According to DFT-r2SCAN, Ni3Sn in Fm-3m has a lightness (L*) of 76, a redness (a*) of 0.00, a CIELAB b* (+ yellow, − blue) of 11 and a chroma C* of 11.
According to DFT-r2SCAN, SrPd2Sb2 in P4/nmm, #129 has a lightness (L*) of 76, a redness (a*) of 3, a CIELAB b* (+ yellow, − blue) of 36 and a chroma C* of 36.
According to DFT-r2SCAN, Ag4Zn2Ga in Cmmm, #65 has a lightness (L*) of 83, a redness (a*) of -1, a CIELAB b* (+ yellow, − blue) of -3 and a chroma C* of 3.
According to DFT-r2SCAN, AuZn3 in Pmmn, #59 has a lightness (L*) of 84, a redness (a*) of 0.00, a CIELAB b* (+ yellow, − blue) of -5 and a chroma C* of 5.
According to DFT-r2SCAN, Ni6PtB3 in P21/m, #11 has a lightness (L*) of 79, a redness (a*) of 0.00, a CIELAB b* (+ yellow, − blue) of 6 and a chroma C* of 6.
At the DFT-r2SCAN level, YAuAl3 in Pnma shows a lightness (L*) of 81, a redness (a*) of 0.00, a CIELAB b* (+ yellow, − blue) of 0.00 and a chroma C* of 0.00.
According to DFT-r2SCAN, Hf2MoIr in P4/mmm, #123 has a lightness (L*) of 76, a redness (a*) of 4, a CIELAB b* (+ yellow, − blue) of -2 and a chroma C* of 4.
According to DFT-r2SCAN, Y4ZnS2 in Cmcm, #63 has a lightness (L*) of 70, a redness (a*) of 0.00, a CIELAB b* (+ yellow, − blue) of 2 and a chroma C* of 2.
According to DFT-r2SCAN, Sr3Ni4In2 in C2/m has a lightness (L*) of 78, a redness (a*) of 0.00, a CIELAB b* (+ yellow, − blue) of 1 and a chroma C* of 1.
According to DFT-r2SCAN, YNiRh2Ga4 in R-3m, #166 has a lightness (L*) of 76, a redness (a*) of 0.00, a CIELAB b* (+ yellow, − blue) of 8 and a chroma C* of 8.
At the DFT-r2SCAN level, CaRhGe in P4/nmm shows a lightness (L*) of 76, a redness (a*) of -7, a CIELAB b* (+ yellow, − blue) of 11 and a chroma C* of 13.
According to DFT-r2SCAN, HfNbC2 in P4/mmm, #123 has a lightness (L*) of 64, a redness (a*) of 1, a CIELAB b* (+ yellow, − blue) of -8 and a chroma C* of 8.
According to DFT-r2SCAN, Sc6AsTe3S2 in C2/m, #12 has a lightness (L*) of 65, a redness (a*) of 7, a CIELAB b* (+ yellow, − blue) of 10 and a chroma C* of 12.
At the DFT-r2SCAN level, CaPtAuSb2 in P21/m, #11 shows a lightness (L*) of 73, a redness (a*) of 0.00, a CIELAB b* (+ yellow, − blue) of 0.00 and a chroma C* of 1.
At the DFT-r2SCAN level, Ba2Pt5P in I4mm shows a lightness (L*) of 75, a redness (a*) of -1, a CIELAB b* (+ yellow, − blue) of 2 and a chroma C* of 2.
According to r²SCAN+rVV10, Y2NiTe in R3m, #160 has a lightness (L*) of 66, a redness (a*) of 5, a CIELAB b* (+ yellow, − blue) of -3 and a chroma C* of 6.
At the DFT-r2SCAN level, RhPt2Zn6 in C2/m, #12 shows a lightness (L*) of 81, a redness (a*) of 0.00, a CIELAB b* (+ yellow, − blue) of 7 and a chroma C* of 7.
At the DFT-r2SCAN level, PdPtB in P2/m, #10 shows a lightness (L*) of 74, a redness (a*) of 0.00, a CIELAB b* (+ yellow, − blue) of 3 and a chroma C* of 3.
At the DFT-r2SCAN level, Sc2Ag4Zn3 in Fmmm, #69 shows a lightness (L*) of 80, a redness (a*) of 1, a CIELAB b* (+ yellow, − blue) of 10 and a chroma C* of 10.
According to DFT-r2SCAN, Ti5RuRh4 in P4/mmm, #123 has a lightness (L*) of 73, a redness (a*) of 1, a CIELAB b* (+ yellow, − blue) of -4 and a chroma C* of 4.
At the DFT-r2SCAN level, Ca2ZnIn3 in Pmm2, #25 shows a lightness (L*) of 83, a redness (a*) of 1, a CIELAB b* (+ yellow, − blue) of 11 and a chroma C* of 11.
At the DFT-r2SCAN level, ZrPtGa2 in Cmcm, #63 shows a lightness (L*) of 76, a redness (a*) of 3, a CIELAB b* (+ yellow, − blue) of -3 and a chroma C* of 4.
At the DFT-r2SCAN level, ScPtAl4Ge2 in R-3m, #166 shows a lightness (L*) of 79, a redness (a*) of -3, a CIELAB b* (+ yellow, − blue) of 3 and a chroma C* of 4.
According to DFT-r2SCAN, Y3Al3Sn2 in Cmcm has a lightness (L*) of 76, a redness (a*) of 2, a CIELAB b* (+ yellow, − blue) of -1 and a chroma C* of 2.
At the DFT-r2SCAN level, Ir4PtAl5 in P4/mmm shows a lightness (L*) of 74, a redness (a*) of 3, a CIELAB b* (+ yellow, − blue) of 7 and a chroma C* of 8.
According to DFT-r2SCAN, Y2IrZn16 in R3m, #160 has a lightness (L*) of 80, a redness (a*) of 1, a CIELAB b* (+ yellow, − blue) of -1 and a chroma C* of 1.
According to DFT-r2SCAN, HfPtAl in P-62m, #189 has a lightness (L*) of 77, a redness (a*) of 2, a CIELAB b* (+ yellow, − blue) of 0.00 and a chroma C* of 2.
At the DFT-r2SCAN level, La4Pt3 in R-3c, #167 shows a lightness (L*) of 80, a redness (a*) of -5, a CIELAB b* (+ yellow, − blue) of 37 and a chroma C* of 38.
At the DFT-r2SCAN level, Ru3B in Cmcm, #63 shows a lightness (L*) of 85, a redness (a*) of 2, a CIELAB b* (+ yellow, − blue) of 1 and a chroma C* of 2.
At the DFT-r2SCAN level, Mg2ZnInGa in P21/m, #11 shows a lightness (L*) of 88, a redness (a*) of 1, a CIELAB b* (+ yellow, − blue) of -2 and a chroma C* of 2.
At the DFT-r2SCAN level, Ba5Rh2Au in I4/mcm, #140 shows a lightness (L*) of 77, a redness (a*) of 1, a CIELAB b* (+ yellow, − blue) of -1 and a chroma C* of 2.
According to DFT-r2SCAN, LaMgGa6 in Pmm2, #25 has a lightness (L*) of 88, a redness (a*) of -1, a CIELAB b* (+ yellow, − blue) of 2 and a chroma C* of 2.